We ran DFT-LDA on the (11-20) surface of HgGeSb2 in R3m (4.5 Å film) and found that its surface formation energy is 0.36 J m-2.

When a Mo₂Ga₅(1 0 0) slab in No. 127 (film thickness 9.1 Å) is calculated with GGA-PBEsol, the D(E) averaged from about 0.2 eV below to about 0.2 eV above EF is 0.533 states/eV per atom.